According to r2SCAN, a (100)-oriented SrMgZnGa2 surface (I-4m2) (film 8.7 angstroms in thickness) has an average distance from each atom to its closest neighbor of 2.719 Å, a slab thickness d between the centres of the outermost atoms of 6.823 Å and a minimum interatomic distance of 2.491 Å.
According to HSEsol, the (100) surface of NiIn3 (P42/mnm) (6.8 Å film) (remark: doubtful: it includes the strain energy of another functional's geometry) has a surface energy σ of 1.0 J/m².
At the r2SCAN level, Al_As (site 2 of 2) in Ca8As5S (I-4) (1/10 substitution) (remark: doubtful: the cells may differ in a second way, such as a distortion that only some of them made, so their differences needn't come from the stated change) shows a doped-site bond distance d_avg, averaged over the 8 nearest neighbours of 3.079 Å.
According to PBEsol, a (110)-oriented Fe5Co2Pt2Ni surface (P4mm) (film 7.6 angstroms in thickness) has a surface energy σ of 2.6 J/m².
According to PBEsol, CsAuClF2 (C2/m) has an E_f of -1.5 eV/atom.
According to PET-MAD-S 1.6 (machine-learned potential), Au2Cu3 (R-3m) has an elastic stiffness c44 of 23.02 GPa, an isotropic Poisson ratio (VRH) of 0.368, a longitudinal wave velocity of the polycrystalline aggregate of 3.534 km/s, a polycrystalline transverse sound velocity of 1.613 km/s and a Debye temperature from elastic wave velocities of 220.3 K.
At the HSE06 level, Zr_Ga^{0} in Zr2PtGa2 (P4/mbm) (vs. pure elements, 30 atoms/cell) (remark: doubtful: it includes the strain energy of another functional's geometry) shows a formation energy of 3.0 eV.
According to HSE06, Va_Ga^{0} in GaAl5P6 (R3) (vs. pure elements, 48 atoms/cell) has a formation energy of 5.2 eV.
At the PBEsol level, Hf_Nb in NbAu2 (P6/mmm) (1/9 substitution) shows a density of states within about 0.4 eV of the Fermi energy of 0.344 states/eV per atom.
According to r2SCAN+rVV10, the (110) surface of LiSb3O4Cl2 (Amm2) (5.6 Å film) (remark: doubtful: the cell's symmetry or starting geometry may have kept it from a lower structure) has an ionization energy of 5.4 eV.
According to PBEsol, the (100) surface of KH2NiPO5 (Pmn21) (8.3 Å film) has an E_vac − E_CBM of 4.2 eV.
At the HSE06 level, Br_Cl in MgInCl3 (Pm-3m) (1/24 substitution) (remark: doubtful: it includes the strain energy of another functional's geometry) shows a ΔE_sub of 0.5 eV.
According to r2SCAN, a (11-20)-oriented NbV2C2 surface (R-3m) (film 10.5 angstroms in thickness) has a work function φ of 3.7 eV.
According to LDA, a film, in (001) orientation, of CaRuO3 (calcium ruthenium trioxide) (thickness of about 8 Å, with substitution of the outermost O by Se) (remark: doubtful) has a work function φ of 4.7 eV.
According to r2SCAN, Fe substituting for V (site 2 of 4) in ZrNb3V8 (P3m1) (1 in 24) has a ΔE_sub of -0.5 eV.
According to LDA, Va_Si^{0} (site 3 of 4) in Sn2Si4C3Ge3 (Pm) (24-atom host supercell) has a density of states within about 0.4 eV of the Fermi energy of 0.251 states/eV per atom.
At the HISS+SOC level, a (100)-oriented HgZn4S3Se2 surface (Imm2) (film 7.9 angstroms in thickness) shows a theoretical VBM–CBM gap of 2.8 eV.
At the r2SCAN level, Na3LiC2O6 (P-6m2) (remark: doubtful: the cell and its end members may not have kept one structure) shows a ΔH_mix relative to Na2CO3 (P63/mmc) and Li2CO3 (P63/mmc) of 39.07 meV/atom.
According to SevenNet-l3i5 (machine-learned potential), Mn2Ru5RhGa4 (Cm) (remark: not the ground state) has a volume of 14 Å³/atom.
According to r2SCAN, a film, in (101) orientation, of Zr6C2N (~10 Å slab cut parallel to the {301} planes of the tetragonal parent structure) has a work function φ of 3.1 eV.
According to r2SCAN, the (100) surface of WMoC (Pca21) (6.0 Å film) has an average distance from each atom to its closest neighbor of 2.069 Å, a slab thickness d between the centres of the outermost atoms of 4.660 Å and a minimum interatomic distance of 2.037 Å.
At the HSE06 level, Hg_Cd (site 2 of 2) in Cd2GeSiP4 (I-4) (1/10 substitution) shows a theoretical largest E_g near the Fermi energy of 2.058 eV and a theoretical HOMO-LUMO gap of 2.058 eV.
At the HSE06 level, Au3In3Sb (R-3) (remark: doubtful: it includes the strain energy of another functional's geometry) shows an E_f of -0.1 eV/atom.
According to PBEsol, Mg2SeTe (P3m1) has a volume of 30 Å³/atom.